| formula | space group | case | method | mean atomic volume [Å^3/atom] |
|---|---|---|---|---|
| La₂InO₂ | I4/mmm | ε_biax = -0.8% in the (001) plane | HSEsol | 24 |